## silicon (Fd-3m, no. 227), Ti_Si at the ESF on the (111) plane, 0 charge state, referenced to the corresponding site in the bulk
HSE06 on r2SCAN geometries (VASP) results
remark: not checked against measurements
relative energy of the site with local cubic stacking at a distance of 1.2 Å from the middle of the fault: -0.029 eV
site energy ΔE in a hexagonal (ABA) stacking environment, 2.0 Å from the central plane of the planar defect: -0.015 eV
relative energy of the site with local cubic stacking at a distance of 5.1 Å from the middle of the fault: -0.033 eV

## Co(iPr-amd) adsorbed on Al/Co-terminated CoAl(110), iPr-amd: N,N'-diisopropylacetamidinate
rev-vdW-DF2 results
remark: the program warned about an electronic state
shortest cobalt-cobalt bond from adsorbate to surface: 2.20 Å
closest Co(ads)–Al(surf) contact: 2.53 Å
closest N(ads)–Al(surf) contact: 2.01 Å
closest N(ads)–Co(surf) contact: 2.11 Å
closest H(ads)–Co(surf) contact: 1.82 Å
length of the longest C-C bond within the adsorbed species: 1.53 Å

## rutile TiO2 with 2 Ga_Ti and 1 V_O per 8-f.u. cell, (110) film strained to lattice-match SnO2, minimum-energy configuration among those sampled, P1 space group
LDA results
remark: not checked against measurements; for one orientation of the dopants
total-energy difference (strained minus stress-free cell): 234.9 meV per formula unit
average in-plane stress (tensile positive): 14.3 GPa
in-plane strain imposed via the basal lattice parameter (positive = tensile): 3.85 %
in-plane lattice-mismatch strain via c (negative if compressive): 8.36 %

## the gas-phase dissociative ionization e⁻ + BO → B⁺ + O + 2 e⁻
ωB97M-V//ωB97X-D3(BJ) results
remark: not checked against measurements
Eth (thermochemical, 0 K): 16.51 eV

## MoF5 adsorbed on Mo(110) precovered with 7.1 F per nm², 1.12 nm² cell
optB88-vdW//rev-vdW-DF2 results
remark: the same calculation in rev-vdW-DF2 missed its lab check on clean surfaces; the layer rearranges into a higher form than its reference, and a lower one may exist; it may split as it lands; an adsorbed state may be short-lived
change in adsorbate binding energy from the clean surface (positive = weakened, negative = strengthened): 0.76 eV

## bare TiSi2 (C54) (001), reaction Mo(NtBu)2(NMe2)2 → Mo(NtBu)(NMe2)2* + NtBu* (Mo(NtBu)2(NMe2)2 = bis(tert-butylimido)bis(dimethylamido)molybdenum), lateral cell area: 1.57 nm²
r2SCAN+rVV10 results
remark: other bonds change too; the slab has a lower form
atoms-in-molecules (AIM) charge of the reacting Ti atom at the transition state: 1.55 e
atoms-in-molecules (AIM) charge of the reacting Mo atom at the transition state: 1.53 e
atoms-in-molecules (AIM) charge of the reacting N atom at the transition state: -1.21 e

## HF on clean RuO2(110), coverage 0.85 per nm², reacted: split into F (on Ru) and H (on O), 1 F-H bond opened
r2SCAN+rVV10 results
remark: the slab's magnetism is unchecked; the slab's magnetism is probably much exaggerated
net Bader charge on the adsorbate's original atoms: -0.01 e
adsorbate-induced work function change: 0.25 eV
magnitude of the net Hirshfeld spin moment on the adsorbate: 0.10 Bohr magnetons

## amorphous Si3N4 with 4.3 NH2 and 4.3 NH per nm², reaction N-H* + SiMe(NMe2)3 → N-SiMe(NMe2)2* + HNMe2 (SiMe(NMe2)3 = tris(dimethylamino)(methyl)silane), 1.16 nm² cell, gas at 10 Pa
transition-state theory on r2SCAN+rVV10 results
remark: not checked against measurements; its edge-sharing tetrahedra may be unusually reactive; one patch of a glass that a learned potential made; the slab has a lower form
Arrhenius activation energy for product desorption into the gas phase at 250 °C: 0.37 eV
log10(A_des / s⁻¹) for the gaseous product at 250 °C: 16.2
log10 of the desorption rate constant of the gaseous product in s⁻¹ at 250 °C: 12.6

## monoclinic HfO2 (P21/c), interstitial Au, charge +1, atom: O with 1 Au at 2.07 Å and 3 Hf at 2.15 to 2.22 Å, 2.1 Å from the defect
r2SCAN ΔSCF results
remark: such values missed their lab check
O 1s XPS chemical shift vs. the equivalent site in the defect-free crystal: 0.72 eV
O 1s BE shift referenced to the mean over O sites in the pristine host: 0.48 eV
O 1s initial-state CLS vs. the equivalent site in defect-free bulk: 1.24 eV
final-state relaxation contribution to the O 1s BE shift from the perfect-lattice value at the same site: -0.52 eV

## O(2×2)/Ru(0001) surface with hcp-site O at 1/4 ML coverage, surface Ru atom (bonded to O and 9 Ru, and to Br of the adsorbate; 1.1 Å below the adsorbate-free surface's top heavy atom; one of 3 alike) beside reacted HBr (split into Br (on Ru) and H (on Ru)), θ = 0.99 nm⁻²
PBEsol ΔSCF on r2SCAN+rVV10 geometries results
remark: other products may be lower
Ru 3d5/2 core-level binding energy (CLBE, Fermi-level reference, aligned to one measured peak): 280.19 eV
Ru 3d5/2 binding energy shift relative to the substrate peak: 0.20 eV

## isolated neutral F–Nb diatomic system, lowest state found, head-on (180° c.m. scattering), c.m. energies
scalar-relativistic Hartree-Fock results
remark: not checked against measurements
internuclear separation at closest approach for E = 1000 eV: 0.4528 Å
internuclear separation at closest approach for E = 3000 eV: 0.2959 Å

## reaction N2H(g) → NH(g) + N(g), parent molecule: diazenyl radical
B2GP-PLYP-D3(BJ)//ωB97X-D3(BJ) results
remark: not checked against measurements; the neutral has a lower form
BDE at 0 K: 5.86 eV